DFT results

O$_{2}$ on O-precovered Ir(111) (quarter monolayer, fcc hollows, 2×2 periodicity), coverage 0.98 per nm², intact | r2SCAN+rVV10 | length of the shortest adsorbate-to-surface O-Ir bond: 1.99 Å | maximum adsorption-induced O–O bond length change: 0.218 Å